DFT results

Task: estimate the r2SCAN meta-GGA result for the (301) surface of YNb2Al4 (space group I4/mmm).
Answer: work function φ 3.83 eV

Task: estimate the r2SCAN meta-GGA result for the (10-11) hexagonal GdFe4B surface (space group P6/mmm, #191).
Answer: work function φ 3.53 eV

Task: estimate the r2SCAN meta-GGA result for the (111) orthorhombic Mg5Ga6 surface (space group Cmmm, #65).
Answer: work function φ 3.94 eV

Q: What does r2SCAN meta-GGA give for the (10-14) rhombohedral YZrN2 surface (space group R-3m, #166)?
A: The work function φ is 1.72 eV.

Task: estimate the r2SCAN+rVV10 result for the (10-10) rhombohedral Nb6MoRu surface (space group R-3m, #166).
Answer: work function φ 3.91 eV

Task: estimate the r2SCAN+rVV10 result for the (01-18) rhombohedral TiW7 surface (space group R-3m, #166).
Answer: work function φ 4.89 eV

Task: estimate the DFT (PBEsol) result for the (061) orthorhombic YGe2 surface (space group Cmmm, #65).
Answer: work function φ 4.26 eV

Q: What does r2SCAN meta-GGA give for the (11-20) rhombohedral Bi3MgO6 surface (space group R-3, #148)?
A: The work function φ is 4.71 eV.

Q: What does r2SCAN meta-GGA give for the (031) orthorhombic Nb6Si5 surface (space group Ibam, #72)?
A: The work function φ is 4.02 eV.

Q: What does r2SCAN meta-GGA give for the (100) cubic TaMnCo4 surface (space group F-43m, #216)?
A: The work function φ is 4.27 eV.

Q: What does r2SCAN meta-GGA give for the (101) monoclinic Ti5VC5 surface (space group C2/m, #12)?
A: The work function φ is 4.00 eV.

Q: What does r2SCAN meta-GGA give for the (110) orthorhombic TiV2Cr surface (space group Immm, #71)?
A: The work function φ is 4.02 eV.